Compound	Space group	System	Method	Remark	Result
MgNi4Sn	F-43m	-	DFT (r2SCAN)	-	calculated Eg 0.00 eV
Cs₆F₂₃Te₄Tl₂Y	P2/m	-	r²SCAN+rVV10	-	calculated Eg 2.33 eV
(112) AlCa₂Pd₇ surface	P4/mmm	-	DFT (r2SCAN)	-	electron work function 3.65 eV
KLiO	C2/m	(101) surface	DFT (r2SCAN)	a learned potential puts a cut that couldn't be used 0.13 J/m² lower	E_vac − E_CBM (semilocal DFT) 0.04 eV; semilocal ionisation potential IP = E_vac − EV 2.80 eV
Ca₆Cu₂₃	Fm3̄m	hydrogen in an interstitial position	DFT (r2SCAN)	-	change in total magnetic moment of the cell on adding one H atom 0.00 Bohr magnetons
GeSi	Pnma	-	vdW-DF3-opt2	-	formation energy from the elements 0.03 eV atom⁻¹
(0001) Mg₂Sn₅Te₈ surface	P3̄m1	-	DFT (r2SCAN)	-	surface energy 0.06 J/m²
C₈Hf₇Ta	Fm3̄m	-	DFT (r2SCAN)	-	mean atomic volume 12.3 Å^3/atom